| compound | space group | case | functional | remark | result |
|---|---|---|---|---|---|
| ALD surface step MoF6* + B* → MoF5* + BF* on Mo(110) with 23.2 nm⁻² of preadsorbed B | - | 1.12 nm² cell | rev-vdW-DF2 | this method missed its lab check on clean surfaces' barriers; only an estimate, as no saddle converged; the top lies below the separated reactants or products | barrier height from the separately adsorbed reactants -0.14 eV |
| the reaction CH3NH* → CH2NH* + H* on Ir(111) | - | - | r2SCAN+rVV10//rev-vdW-DF2 | the same calculation in rev-vdW-DF2 missed its lab check | activation energy from the adsorbed reactant 0.50 eV |
| clean (0001) facet of Ru | - | reaction Ru(tmm)(CO)3 → C7H5O3Ru* + H* (by C-H scission; Ru(tmm)(CO)3 = tricarbonyl(trimethylenemethane)ruthenium) at a full inhibitor layer of 1,3-dimethylimidazol-2-ylidene (bound by IMe → C5H7N2* + ½ H2; 3.8 per nm²), 1.57 nm² cell, gas at 10 Pa | transition-state theory on optB88-vdW//r2SCAN+rVV10 | not checked against measurements; from a constrained structure, not a true saddle; with estimated vibrations | activation energy of the reaction from the adsorbed state, from the local Arrhenius slope at 250 °C 4.25 eV; log10 of the forward rate constant from the adsorbed state (s⁻¹) at 250 °C -28.5; log10 γ (γ = reaction probability per collision) at 250 °C -41.0 |
| clean m-HfO2(-111) | - | ligand transfer O* + BF3 → O-BF2* + F*, which hands F to a top Hf atom (originally bonded to 6 O), 1.31 nm² cell | r2SCAN+rVV10 | the saddle covers only a later part of the step | zero-point vibrational energy correction to the barrier from the adsorbed state -0.02 eV; zero-point correction to the apparent activation barrier, measured from the separated reactants 0.03 eV |
| InGaZnO4 with an amorphous structure | - | O atom (bonded to 2 In, 1 Ga and 1 Zn; 3.27 Å from the defect) at an O vacancy (charge 0; the missing O was bonded to 2 In and 1 Zn; nearest metals In at 1.8 Å, In at 1.8 Å, Zn at 2.9 Å, Zn at 3.4 Å and Ga at 3.6 Å) | LAK on r2SCAN geometries | such values missed their lab check; a learned potential made the glass | ¹⁷O quadrupole coupling C_Q (eQV_zz/h) -3.31 MHz |
| aluminum (Al) | Fm-3m, no. 225 | isolated [100] nanowire with a diameter of 2.11 nm, made, 88 atoms per repeat, 300 K, current along the wire | PBEsol on rescaled r2SCAN geometries | not checked against measurements; the k-mesh may miscount a channel | ballistic conductance at E − EF = -0.2 eV 51.2 G₀; ballistic conductance at E − EF = -0.1 eV 53.3 G₀; ballistic conductance at E − EF = +0.1 eV 46.6 G₀; ballistic conductance at E − EF = +0.2 eV 46.0 G₀ |
| first transition state in the aqueous cleavage of the Si-N bond of SiF-NH at a corner of the cage Si4(NH)6, whose other corners bear H (a cluster model of silicon nitride) by OH⁻ | - | 3 further explicit waters, etchant at 1 mol/L, associative path; at this point: Si-O forms | ωB97M-V/SMD//B3LYP-D4 | - | Wiberg index of the scissile Si–N bond to the leaving group 0.72; partial charge on the central Si from IAO population analysis 1.79 e; net atomic charge of the leaving N from IAO population analysis -1.17 e; Wiberg bond order (WBO) of the forming silicon–oxygen bond 0.17 |
| gas-phase intermediate on the protolysis route from MoO2I2 + N2H4 to MoO2(NH2NH)I + HI | - | singlet, whose only reacting bonds are the old H-N and the new Mo-N | r2SCAN-D4//ωB97X-D3(BJ) | not checked against measurements | ΔH_298 with respect to the isolated reactants -13.2 kJ/mol |
| c-silicon | - | interstitial oxygen adjacent to substitutional nitrogen (O_{i}–N_{Si}), charge -1, C1 symmetry, local vibrational mode: the 2nd highest of 4 | r2SCAN meta-GGA | - | change in harmonic vibrational frequency on ¹⁵N labelling of the ¹⁴N atom of the defect -20.1 1/cm |
| isolated neutral Re–Re atom pair | - | lowest electronic state found, relative to the separate atoms | scalar-relativistic CCSD(T) | not checked against measurements; lacks spin-orbit coupling, which matters here | V(r = 1.3 Å) 59.40 eV; V(r = 1.4 Å) 33.95 eV; V(r = 1.5 Å) 18.31 eV; V(r = 1.6 Å) 8.898 eV; V(r = 1.8 Å) 0.288 eV; V(r = 2 Å) -1.864 eV |
| bare W(100) | - | one impact of a neutral 8 eV He atom, incident along the normal, on a line that passes 1.63 Å from W at the top and 1.06 Å from W 1.5 Å below the top, slab at 0 K | r2SCAN molecular dynamics | one trajectory, not a mean | maximum He penetration depth (measured from the highest target atom, negative above it) 0.64 Å; r_min(projectile–W) over the trajectory 1.43 Å; largest kinetic energy acquired by a recoiling W atom of the target 0.33 eV |
| bare RuAl (110) substrate | - | surface Ru atom (bonded to 6 Al and 4 Ru, and to 2 Cl of the adsorbate; 0.2 Å above the adsorbate-free surface's top heavy atom) beside reacted InCl3 (split into ClIn (on Ru) and 2 × Cl (on Al and Ru)), coverage 1.00 per nm² | RPBE ΔSCF on r2SCAN+rVV10 geometries | its lab check passed, but had no case like this; other products may be lower | Ru 3d5/2 binding energy shift relative to the substrate peak 0.18 eV |
| aluminum vacancy on the Al/Rh-terminated (110) face of RhAl in the CsCl structure | - | ideal cut | r2SCAN + transition-state theory with r2SCAN vibrations | this method missed its lab check on pure metals' adatoms; a lower path may exist | decimal logarithm of the defect diffusivity in cm²/s for surface migration across [001] at 300 °C -21.3; log₁₀ δD (surface mass transport, cm³/s, 100 °C, across [001], stoichiometric) -64.3; log₁₀ δD (surface mass transport, cm³/s, 300 °C, across [001], stoichiometric) -45.0; log₁₀ δD (surface mass transport, cm³/s, 400 °C, across [001], stoichiometric) -39.6 |
| gas-phase dissociative electron attachment e⁻ + InMe(AsH3) → In(AsH3) + CH3⁻ | - | - | r2SCAN-D4//ωB97X-D3(BJ) | not checked against measurements | thermodynamic energy threshold E_thr at 0 K 2.17 eV |
| loss of one Cl atom from adsorbed SiCl2CH2CHCH2 to the Ni/Si-terminated NiSi(111) surface, leaving SiClCH2CHCH2* and Cl* | - | - | rev-vdW-DF2 | this method missed its lab check | activation energy from the adsorbed reactant 0.16 eV |
| indium(III) nitride (InN) | P6_3mc, no. 186 | aluminum on an indium site at an I1-type (0001) stacking fault, charge 0 | HSE06 on r2SCAN geometries | not checked against measurements | segregation energy at the site closest to the fault plane (negative = bound) 0.023 eV; ΔE_seg (most favorable site near the fault, negative = segregation favored) 0.001 eV |